Computed values

compound  case  theory  remark  result
Ag(111) contact on Si(111) with interfacial Si replaced by B  at a coverage of 1.95 × 10¹⁴ atoms cm⁻²  HSE06  a nearly equal site gives another shift; an idealized interface; the same calculation in r2SCAN failed its lab check  electron Schottky barrier height 0.81 eV; hole Schottky barrier height 0.34 eV
Ta(110) on NiSi(011) (MnP structure)  -  r²SCAN+rVV10  -  equilibrium interfacial distance d_0 1.75 Å
RbO(001) covered by Mo₃Ge(110)  -  r²SCAN+rVV10 with HSE06 band edges  this method failed a lab check: a barrier's change between two metals on one substrate  n-SBH 2.66 eV; p-SBH 0.84 eV
interface of KTaO₃ with LaAlₓLu₁₋ₓO₃ (x = 0.5) on a (001) SrTiO₃ substrate  -  a dielectric-dependent hybrid + SOC  this method failed a lab check: barrier for electrons  CBO (second layer relative to the first layer) 3.218 eV
Cmc21 Ca3Ti2O7(100) on P4/nmm SrTiN2(001)  -  r²SCAN+rVV10 with HSE06 band edges  -  VBO (film relative to the substrate) -1.87 eV; CBO (film relative to the substrate) 0.24 eV
Pnma LaAsTe(001) on R-3 MgTiO3(0001)  -  r²SCAN+rVV10  -  ideal work of separation 1.02 J/m2; closest atomic contact across the interface 2.58 Å; interface dipole Δ 1.30 eV
IrMo on top of a-HfO₂  -  r2SCAN  a learned potential made the glass; this method failed a lab check: effective work function on HfO₂  effective workfunction Φ_eff 4.232 eV
CdZnTe₂(001) contacted by TaPd₃  -  r2SCAN  -  interface energy 0.60 J/m2
Si(100) contacted by ErSi, with segregated Zn  -  r²SCAN with HSE06 band edges  this method failed its lab check; 4f levels left out  n-SBH 0.46 eV; p-SBH 0.65 eV
CaF₂(111) covered by AlB2-type YSi₂(101̄0)  -  r²SCAN+rVV10 with HSE06 band edges  this method failed a lab check: a barrier's change between two metals on one substrate  n-SBH 3.26 eV; p-SBH 6.23 eV
P41212 TeO2(101) on R-3c Ga2O3(0001)  -  r²SCAN+rVV10 with HSE06 band edges  -  VBO (film relative to the substrate) -0.19 eV; CBO (film relative to the substrate) -0.70 eV
Fm-3m YN(100) on P42/mnm TiO2(100)  -  r²SCAN+rVV10  -  ideal work of separation 0.75 J/m2; closest atomic contact across the interface 2.36 Å; interface dipole Δ -1.96 eV
TiW(111) [bcc (111)] on top of Ni₃B(010)  -  r²SCAN+rVV10  -  ideal work of separation 6.23 J/m2; closest atomic contact across the interface 2.36 Å; V_CPD -1.00 eV
I-42d CuAlSe2(110) on R3c BiAlO3(11-20)  -  r²SCAN+rVV10 with HSE06 band edges  -  VBO (film relative to the substrate) 2.54 eV
Cd₂SeTe(110) contacted by Cr  -  r2SCAN  -  interface energy 1.56 J/m2
P63/mmc Re(10-11) on R-3 MgTiO3(01-12)  -  r²SCAN+rVV10  -  closest atomic contact across the interface 1.98 Å; interface dipole Δ 1.26 eV
TaN(112̄0) [P6̄m2] on top of Y₄C₅(110)  -  r²SCAN+rVV10  -  ideal work of separation 2.44 J/m2; closest atomic contact across the interface 2.07 Å; V_CPD 1.04 eV
Mo₃Ga(110) on top of orthorhombic BaTiO₃(010)  -  r²SCAN+rVV10  -  closest atomic contact across the interface 1.90 Å; interface dipole Δ 0.10 eV
Os(0001) on Ca-terminated CaSnO₃(010) (orthorhombic perovskite type)  -  r²SCAN+rVV10 with HSE06 band edges  -  n-SBH 0.69 eV
Nb(110) on top of BaNiO₃(112̄0)  -  r²SCAN+rVV10  this method failed a lab check: work of separation  ideal work of separation 4.83 J/m2
I-42d CaGeN2(101) on C2/c SrAl4O7(100)  -  r²SCAN+rVV10  -  ideal work of separation 1.86 J/m2; closest atomic contact across the interface 1.91 Å; interface dipole Δ -0.04 eV
Cd3Rh on amorphous HfO2  -  r2SCAN  a learned potential made the glass; this method failed a lab check: effective work function on HfO₂  effective workfunction Φ_eff 3.817 eV
S impurity in Ir at T = 650 K  -  r2SCAN  -  grain boundary segregation free energy -1.686 eV; GB segregation energy at the energetically preferred site -2.052 eV; misfit volume ΔV 2.438 Å3
YOF(0001) on top of hexagonal BN(0001)  -  r²SCAN+rVV10  -  ideal work of separation 0.31 J/m2; closest atomic contact across the interface 2.92 Å; interface dipole Δ 0.04 eV